[SevenNet-l3i5 (machine-learned potential)] GaPt2Ti [P63/mmc]: bulk modulus = 178 GPa
[DFT-PBEsol] Hf2Au3Rh [P4mm]: bulk modulus = 186 GPa
[DFT (LDA)] Bi2SnZn [R3m]: bulk modulus = 42 GPa
[SevenNet-0 (machine-learned potential)] PbSWO6 [P3]: bulk modulus = 39 GPa